Computed values

With r²SCAN+U, we obtain for monoclinic Zn3Ni4Sb2O12 (space group C2/c) a ρ of 6.19 g/cm³ and a signed distance to the hull of all other phases (positive above) of -16 meV atom⁻¹.
Calculations on monoclinic TlCrAsO6 (space group C2) (temperature: 300) with Boltzmann equation in PET-OMat, on a structure that the potential relaxed and DFT didn't (remark: without scattering by spins) yield an average phonon thermal conductivity at 300 K from Boltzmann transport with an ML potential of 4.03 W m⁻¹ K⁻¹, a MLIP-BTE lattice thermal conductivity κL in the best-conducting direction at 300 K of 4.45 W m⁻¹ K⁻¹, a min. principal κL (300 K, BTE, MLIP) of 3.26 W m⁻¹ K⁻¹, an anisotropy factor κ_lat(max)/κ_lat(min) at T = 300 K from the BTE with MLIP force constants of 1.37, an average lattice thermal conductivity without isotope scattering at 300 K from the Boltzmann transport equation with a machine-learned interatomic potential of 4.03 W m⁻¹ K⁻¹ and a κL along a at 300 K (MLIP, BTE) of 4.37 W m⁻¹ K⁻¹.
Calculations on tetragonal BaNd2ZnS5 (space group I4/mcm) with DFT-r2SCAN yield a ρ of 5.10 g/cm³ and a signed distance to the hull of all other phases (positive above) of 14 meV atom⁻¹.
Calculations on monoclinic Al4TiO8 (space group C2/m) with Boltzmann equation in the hybrid HSE06 yield a coherence fraction κC/κL at 300 K (HSE06, BTE) of 3.59 %, an anisotropy factor κ_lat(max)/κ_lat(min) at T = 300 K from the BTE with the HSE06 hybrid functional of 2.74, a κL along the lowest-κ direction at 300 K (HSE06, BTE) of 11.22 W m⁻¹ K⁻¹, an average phonon linewidth-to-frequency ratio at 300 K from the Boltzmann transport equation with HSE06 of 1.31 % and a directionally averaged HSE06 κL at 300 K of 19.2 W m⁻¹ K⁻¹.